First-principles data

r²SCAN run on Mg₂PdSi₂ (C2/m, #12) finished: unscreened plasma energy of free electrons = 4.58 eV, least unscreened plasma energy over polarisations = 3.68 eV, lowest plasmon = 16.06 eV, sunlight absorbed by an opaque piece = 45 %, daylight through a 10 nm film = 26 %, width of hyperbolic range = 0.00 eV